DFT results

[DFT (PBEsol)] Mg3CoF8 in Cmmm, -1% biaxial strain in the (100) plane: magnetic moment = 0.25 μB per atom
[r2SCAN meta-GGA] KCoF3 (potassium cobalt trifluoride) in P4/mmm, No. 123: magnetic moment = 0.00 μB per atom
[RPBE] AgIr3Ni2 in P3m1: magnetic moment = 0.31 μB per atom
[DFT (PBE)] ScFe5 in P6/mmm, at 4 GPa: magnetic moment = 1.47 μB per atom
[DFT (PBE)] HfMnNi2In in P4_2/mnm, No. 136: magnetic moment = 0.69 μB per atom
[DFT (PBE)] Mn2Pt2SnSb in R3m, No. 160: magnetic moment = 1.30 μB per atom
[r2SCAN meta-GGA] Sr5V3Cr2O15 in P-3m1, No. 164: magnetic moment = 0.04 μB per atom
[DFT (PBEsol)] Cr3Si (trichromium silicide) in Fm-3m, No. 225: magnetic moment = 0.25 μB per atom